First-principles data

Task: estimate the LDA result for the (11-20) surface plane of MgHf2C [R-3m] (9.8 Å thick film).
Answer: calculated VBM–CBM gap 0.00 eV